DFT results

In3P2Sb (space group P21) by DFT (PBEsol) → lattice constant a 4.285 Å, lattice constant b 7.057 Å, lattice constant c 11.40 Å
Cu5Pt7 (space group P4mm, tetragonal), nickel substitutional on platinum (site 4 of 7), 7.14% Ni-doped by AM05 → density of states within about 0.4 eV of the Fermi level 1.036 states/eV per atom, spin polarisation near the Fermi level -5.33 %, net spin moment of the cell 1.028 μB, largest spin moment on one atom 0.495 μB
In6Zr5Mg (space group P-1, triclinic), neutral zirconium vacancy defect (next to 8 In, 1 Mg and 3 Zr), 24-atom simulation cell by r²SCAN+SOC → density of states within about 0.4 eV of the Fermi level 0.530 states/eV per atom
La3InSn3 (space group C2/m), (001) surface, 14.7 Å film by r²SCAN+D3(BJ) → density of states within about 0.2 eV of the Fermi level 0.494 states/eV per atom
Y5Si3 (space group P63/mcm, hexagonal), titanium substitutional on yttrium (15-fold site), substitution level 1/20 by SevenNet-l3i5 (machine-learned potential) → substitution energy 0.97 eV
Sn2NbHfS8, neutral tin vacancy defect (site 2 of 2) in a sheet, 36-atom simulation cell by SOGGA → density of states within about 0.4 eV of the Fermi level 0.283 states/eV per atom
cesium sodium iron chloride double perovskite (space group Fm-3m, cubic), (110)-oriented surface, film thickness 7.3 Å by HSE06 hybrid DFT → mean distance to the nearest neighbour 2.653 Å, distance between the film's outermost nuclei 6.833 Å, shortest distance between two atoms 2.263 Å
PdPt6La2B (space group R-3m, rhombohedral), yttrium substitutional on lanthanum, substitution level 1/8 by DFT (PBEsol) → substitution energy 0.14 eV
Sn2In2Mg5, (001)-oriented film, ≈12-Å-thick layer with the outermost In substituted by Al, indices in the ordered crystal's lattice basis by DFT (PBEsol) → mean distance to the nearest neighbour 2.955 Å, height between the outermost atoms 10.19 Å, distance from a replaced site to the nearest atom of the rest of the film 2.862 Å
B19 AuTi (space group Pmma, orthorhombic), (100)-oriented surface, film thickness 18.4 Å by DFT (PBEsol) → density of states within about 0.2 eV of the Fermi level 1.140 states/eV per atom, spin polarisation near the Fermi level 2.34 %, largest spin moment on one atom 0.736 μB
Mo3NbSe8 (space group P-6m2, hexagonal) by rev-vdW-DF2 → density of states within about 0.4 eV of the Fermi level 0.251 states/eV per atom
RuMgO4, (001)-oriented film, ~8 Å thick ({101} of the parent tetragonal lattice) by PBEsol+DMFT → largest lasting moment of a d shell in the paramagnet 1.179 μB, largest instantaneous moment of a d shell 1.951 μB
TiO2-II (space group Pbcn), Fe substituting for Ti, 1 in 8 by PBEsol+U → net spin moment of the cell 4.001 μB, largest spin moment on one atom 3.804 μB
Pt12CrMg3 (space group P4/mmm, tetragonal), palladium substitutional on platinum (site 3 of 5), substitution level 1/24 by DFT (PBEsol) → lattice constant a 3.889 Å, lattice constant c 15.62 Å, mean distance from the doped site to its 12 nearest neighbours 2.771 Å, change in volume per atom -0.044 %
delta-molybdenum mononitride (space group P63mc, hexagonal) by r²SCAN+SOC → density of states within about 0.4 eV of the Fermi level 0.363 states/eV per atom
Ga2In2SSe3 (space group P3m1, trigonal) by r²SCAN+rVV10 → calculated widest gap near the Fermi level 1.129 eV, calculated gap between filled and empty levels 1.129 eV